DFT results

compound & functional & Ti-F distance (new bond in the first product) [Å] & Ti-F Mayer bond order (new bond in the first product) & Hirshfeld charge on the Ti in the first product [e] & H-Cl distance (new bond in the second product) [Å] & H-Cl Mayer bond order (new bond in the second product) \\
\hline
TiCl₂F₂ + HF → TiClF₃ + HCl (gas-phase protonolysis) & ωB97X-D3(BJ) & 1.74 & 1.00 & 0.74 & 1.28 & 0.99 \\